Simulation summary

Crystal & Space group & Method & Permittivity at 633 nm (ε1) & Permittivity at 633 nm (ε2) \\
\hline
AlZn$_2$Co$_5$B$_2$ & P4/mbm & r²SCAN & -1.4 & 17 \\
ZnPt$_2$Sc & I4/mmm & r²SCAN & -2.2 & 21 \\